- HgSnSe (space group Cmme, No. 67), (001) in-plane biaxial strain of +2%: HSE density of states within about 0.2 eV of the Fermi energy 0.084 states/eV per atom
- Cd5HgTe6 (space group P31m, No. 157): GGA-PBEsol enthalpy of formation -0.34 eV per atom
- SnTaNbS5O (space group Cm): HSE computed energy band gap 0.66 eV
- DyRu2P2 (space group I4/mmm, No. 139): r²SCAN average volume per atom 15.6 A^3/atom
- Ga3Al3P2Sb4 (space group P3m1), -1.5% uniaxial strain along [11-20]: SCAN computed energy band gap 0.00 eV
- NaMgBN2 (space group I-4m2), -2.25% uniaxial strain along [001]: r²SCAN min. optical phonon freq. at Γ (imag. as negative) 173.9 cm-1, average ε∞ 2.919, direction-averaged n(0) 1.708, linear birefringence (e-ray index minus o-ray index) 0.203
- Fe2NiPd (space group Cmmm, No. 65): HSE density of states within about 0.2 eV of the Fermi energy 0.452 states/eV per atom, spin polarization around the Fermi energy -56.76 %, maximum local spin moment 3.373 Bohr magnetons
- WIr2Ni (space group I4/mmm, No. 139): SevenNet-0 (machine-learned potential) min. optical phonon freq. at Γ (imag. as negative) 107.7 cm-1
- CsKAg2Te2 (space group P-3m1, No. 164): SevenNet-0+D3(BJ) (machine-learned potential) min. optical phonon freq. at Γ (imag. as negative) 32.73 cm-1
- MoRu5Si4 (space group P4/mmm, No. 123): PET-MAD-S 1.6 (machine-learned potential) enthalpy of formation -0.54 eV per atom
- MgTiZn2 (space group Fm-3m, No. 225): BEEF-vdW min. optical phonon freq. at Γ (imag. as negative) 154.8 cm-1
- MgHgZn2Se4 (space group R3m, No. 160): optB88-vdW (remark: doubtful: it includes the strain energy of another functional's geometry) enthalpy of formation -0.70 eV per atom
- ZnScGaSe3Te (space group P1): GGA-PBEsol enthalpy of formation -0.77 eV per atom
- KTaF6 (space group Fm-3m, No. 225): HSE average volume per atom 23.9 A^3/atom
- Li3Lu2ScTe6 (space group P-31m, No. 162): GGA-PBEsol enthalpy of formation -1.24 eV per atom
- Ti2MoAl (space group Fm-3m, No. 225): LDA average volume per atom 15.1 A^3/atom
- CoNiCu (space group P3m1): WC density of states within about 0.2 eV of the Fermi energy 1.079 states/eV per atom, average vF 2.995 10⁵ m/s, spin polarization around the Fermi energy -67.68 %, maximum local spin moment 1.657 Bohr magnetons
- ordered Si2.5Ge1.5C (space group R3m, No. 160), pressure: 2 GPa: MACE-MPA-0 (machine-learned potential) min. optical phonon freq. at Γ (imag. as negative) 50.08 cm-1
- Cd2Hg2SeS3 (space group C2): MACE-MPA-0+D3(BJ) (machine-learned potential) shear modulus (VRH average) 12.09 GPa, E_Hill 33.70 GPa, Γ-point frequency of the computational cell's topmost phonon branch 266.1 cm-1, mixing energy relative to CdHgSe2 and CdHgS2 in the I-42d structure 1.128 meV/atom, ν_VRH 0.394, longitudinal wave velocity of the polycrystalline aggregate 3.323 km/s
- In4GaP2Sb3 (space group R3m, No. 160): GGA-PBEsol min. optical phonon freq. at Γ (imag. as negative) 26.13 cm-1
- Cr6S (space group P-31m, No. 162): LDA (remark: without LO-TO splitting) maximum zone-center phonon frequency (no LO-TO splitting) 548 cm-1
- Pb3Zn2SeTe4 (space group R3m, No. 160): r²SCAN density of states within about 0.2 eV of the Fermi energy 0.068 states/eV per atom
- TiIrCuAl (space group F-43m, No. 216): r²SCAN average volume per atom 13.9 A^3/atom
- delafossite PtCoO2: r²SCAN density of states within about 0.2 eV of the Fermi energy 0.118 states/eV per atom, direction-averaged Drude plasma frequency 4.829 eV, free-carrier plasma energy in the ab plane 5.914 eV, direction-averaged resistivity scaling figure of merit (ρ0λ) 22.22 10⁻¹⁶ Ω m², bulk resistivity × MFP, basal plane 14.82 10⁻¹⁶ Ω m²